DFT results

## TiRuCoGa (F-43m, no. 216)
DFT (r2SCAN) results
remark: without LO-TO splitting
maximum zone-center phonon frequency (no LO-TO splitting): 265 cm^-1

## Pd2CuSn (I4/mmm), -4.5% biaxial strain in the (010) plane, other dimensions held
DFT (r2SCAN) results
remark: without LO-TO splitting
maximum zone-center phonon frequency (no LO-TO splitting): 241 cm^-1

## LiCd2GaS4 (I-42m)
DFT-PBEsol results
remark: without LO-TO splitting
maximum zone-center phonon frequency (no LO-TO splitting): 347 cm^-1

## SnGeSi4 (P3m1, no. 156), at a pressure of 1 GPa
DFT (r2SCAN) results
remark: without LO-TO splitting
maximum zone-center phonon frequency (no LO-TO splitting): 486 cm^-1

## CdMg3S4 (Pmm2, no. 25)
DFT (r2SCAN) results
remark: without LO-TO splitting
maximum zone-center phonon frequency (no LO-TO splitting): 359 cm^-1

## Cs2SrCaBr6 (Fm-3m, no. 225)
DFT (r2SCAN) results
remark: without LO-TO splitting
maximum zone-center phonon frequency (no LO-TO splitting): 209 cm^-1

## TiNH (F-43m, no. 216), cell parameters taken from ZrNH
DFT-PBEsol results
remark: without LO-TO splitting
maximum zone-center phonon frequency (no LO-TO splitting): 826 cm^-1

## Rb2SF4Cl2 (I4/m, no. 87)
DFT-PBEsol results
remark: without LO-TO splitting
maximum zone-center phonon frequency (no LO-TO splitting): 490 cm^-1

## YPb2BiO6 (C2/m, no. 12)
DFT-PBEsol results
remark: without LO-TO splitting
maximum zone-center phonon frequency (no LO-TO splitting): 649 cm^-1

## Sc2AgZn (P4/mmm, no. 123)
PET-MAD-S 1.6 (machine-learned potential) results
remark: without LO-TO splitting
maximum zone-center phonon frequency (no LO-TO splitting): 210 cm^-1

## ZrTaPt (P4/nmm)
EAM (force field) results
remark: doubtful: it relaxed to a cell whose proportions differ from the given one's by over 8%; without LO-TO splitting
maximum zone-center phonon frequency (no LO-TO splitting): 187 cm^-1

## La2Pt4ZnAg3 (C222, no. 21), (100)-plane biaxial strain: +2%
DFT (r2SCAN) results
remark: without LO-TO splitting
maximum zone-center phonon frequency (no LO-TO splitting): 176 cm^-1